GaAl3Sb4 (Pm); GGA-PBEsol; atomic volume: 29.1 Å^3/atom